formula & symmetry & case & method & V/N [Å³/atom] \\
\hline
PtV₃Nb₂ & Cmmm & - & DFT-PBEsol & 14.8 \\
Ag2Cd2InGa & Pm & - & DFT-PBEsol & 19.3 \\
CuPtBa₂ & R3m & under biaxial strain of -2.25% in the (0001) plane & DFT-PBEsol & 34.1 \\
NbZrSr₂O₆ & I4/m & - & DFT-PBEsol & 13.3 \\